Calculated properties

With r²SCAN+rVV10, we obtain for CsUV$_{3}$O$_{11}$ [P2$_{1}$/c] a calculated direct band gap with SOC of 2.09 eV. Calculations on K$_{2}$SnSi$_{3}$O$_{9}$ [R3] with DFT (r2SCAN) yield an average Bader volume of K of 20.7 Å^3, an average Bader volume of Sn of 9.6 Å^3, an average Bader volume of Si of 2.8 Å^3 and an average Bader volume of O of 17.1 Å^3. Calculations on SmBiNi$_{2}$O$_{6}$ [R3] with r²SCAN+U yield an n-type DOS effective mass of 0.43 m_0, an electron effective density of states (Nc) at room temperature of 7.1e+18 cm^-3, an E(next same-spin CB) − E(lowest CB) of 2.97 eV, a ΔE from CBM to opposite-spin CBM of 0.02 eV, a valence-band hole effective mass of 6.0 m_0 and a hole DOS effective mass of 8.7 m_0. Calculations on HfNiBC [P4/nmm] with DFT (r2SCAN) yield an average Bader volume of Hf of 11.3 Å^3, an average Bader volume of Ni of 10.8 Å^3, an average Bader volume of B of 6.3 Å^3 and an average Bader volume of C of 13.1 Å^3. Calculations on CaAu$_{11}$In [C2/m] with DFT (r2SCAN) yield a real part of the dielectric function at 633 nm of -14 and an Im(ε) at 633 nm of 11. With DFT (r2SCAN), we obtain for VWPd$_{4}$ [P4/mmm] a size of the spin moment per vanadium atom with spin-orbit interaction included of 1.62 Bohr magnetons. With r²SCAN+rVV10 shifted to the HSE06 gap, we obtain for Cs2PbNpS4 [P2/m] a zero-frequency electronic refractive index of 2.36, a clamped-ion dielectric permittivity ε(∞) of 5.55, a refractive index n (λ = 589 nm) of 2.59, a long-wavelength refractive-index anisotropy of 0.212, a Δn(589 nm) of 0.355 and a direct absorption edge (α = 1 μm⁻¹) of 2.01 eV. Calculations on K$_{3}$Ca$_{2}$PtO$_{6}$ [C2/m] with DFT (r2SCAN) yield a cohesive energy E$_{c}$ including the spin-orbit interaction of 4.31 eV atom⁻¹. Calculations on NiAs-type aluminum arsenide with DFT (r2SCAN) yield an electric field gradient V$_{zz}$ at Al of 0.17 ×10²¹ V/m², an EFG asymmetry parameter η at the Al site of 0.00, a magnitude of the Al quadrupole coupling constant of 0.617 MHz, a highest ν$_{NQR}$(Al) of 0.185 MHz, an electric field gradient V$_{zz}$ at As of 1.27 ×10²¹ V/m² and an EFG asymmetry parameter η at the As site of 0.00. Calculations on potassium lead hexanitronickelate(II) (K$_{2}$PbNi(NO$_{2}$)$_{6}$) [Fm$\bar{3}$] with r²SCAN+U yield a highest ν$_{NQR}$(N) of 4.10 MHz, an electric field gradient V$_{zz}$ at O of -19.6 ×10²¹ V/m², an EFG asymmetry parameter η at the O site of 0.60, a magnitude of the O quadrupole coupling constant of 12.1 MHz and a highest ν$_{NQR}$(O) of 3.42 MHz. With r²SCAN+U shifted to the HSE06 gap, we obtain for Li$_{6}$NiFe(CO$_{3}$)$_{2}$(PO$_{4}$)$_{2}$ [Pm] a zero-frequency electronic refractive index of 1.65, a clamped-ion dielectric permittivity ε(∞) of 2.72, a refractive index n (λ = 589 nm) of 1.67, a long-wavelength refractive-index anisotropy of 0.090, a Δn(589 nm) of 0.095 and a reciprocal dispersive power of 56. Calculations on C$_{8}$H$_{8}$Cl$_{2}$CuN$_{4}$O$_{8}$ [C2/c] with r²SCAN+rVV10 shifted to the HSE06 gap yield a zero-frequency electronic refractive index of 1.71, a clamped-ion dielectric permittivity ε(∞) of 2.93, a refractive index n (λ = 589 nm) of 1.74, a long-wavelength refractive-index anisotropy of 0.117, a Δn(589 nm) of 0.125 and a reciprocal dispersive power of 32. With DFT (r2SCAN), we obtain for Nb$_{3}$Ni$_{2}$ [I4/mmm] an average interband ε₂ between 800 and 2500 nm of 47. Calculations on Y5Ir4Sn [P4/mmm] with DFT (r2SCAN) yield a spectral width of the indefinite-permittivity range of 0.00 eV and an average interband ε₂ between 800 and 2500 nm of 49. Calculations on C14H12AgN3O5 [P-1, #2] with r²SCAN+rVV10 yield an energy separation between the two highest valence bands of 0.00 eV. Calculations on Ba3Y3ScTe8 [R-3m] with r²SCAN+rVV10 yield an E$_{f}$ of -1.77 eV atom⁻¹.